r²SCAN with spin–orbit coupling predicts that tetragonal Ag₃Hg₂In₃Te₈ (No. 81) (remark: The undoped crystal's own electrons and holes change the coefficient by 10 μV/K or more up to 10¹⁸ per cm³ at 300 K, up to 10¹⁹ at 600 K and up to 10¹⁹ at 900 K, and the second set's often at heavier doping and lower temperature too. Those values, of which some even have their sign reversed, hang on the gap, and on giving electrons and holes the same relaxation time. r2SCAN usually makes a gap too narrow. HSE06 gives these bands a gap of 0.48 eV) has a undoped conductivity over relaxation time (300 K) of 0.099 ×10¹⁸ per Ω m s, a undoped conductivity over relaxation time (600 K) of 0.57 ×10¹⁸ per Ω m s and a undoped conductivity over relaxation time (900 K) of 1.3 ×10¹⁸ per Ω m s.